First-principles data

## alpha-quartz SiO2 [P3221], Zr on Si's site next to interstitial O, charge -1, spin 1/2, about C1 symmetry, nucleus: Si with 4 O at 1.59 to 1.63 Å, 2.92 Å from the atom with the most spin
DD-PBE0 on HSE06 geometries results
remark: the isotropic part lacks core polarization
isotropic HFCC of ²⁹Si: 1.25 MHz
axial component b of the ²⁹Si hyperfine tensor (A∥ = a + 2b): -0.46 MHz